Computed values

Compound  Case  Method  Remark  ¹⁷O quadrupolar coupling constant C_Q [MHz]  η_Q
amorphous phase of InGaZnO4 (270 K/ps quench)  O atom (bonded to 1 In, 1 Ga and 1 Zn; 3.78 Å from the defect) at interstitial H (charge -1; as a hydroxyl; nearest metals In at 2.7 Å, In at 2.8 Å, Ga at 3.2 Å, In at 3.5 Å and Zn at 3.5 Å)  r2SCAN meta-GGA  such values missed their lab check; a learned potential made the glass; it may ionize in a larger cell; metals trap two of the electrons, and in HSE06 such forms are almost never as stable as charge +1  4.49  0.85